compound	space group	case	functional	ionization potential [eV]
orthorhombic TlPS3(110) surface	Immm	20.5 Å film	r²SCAN	5.92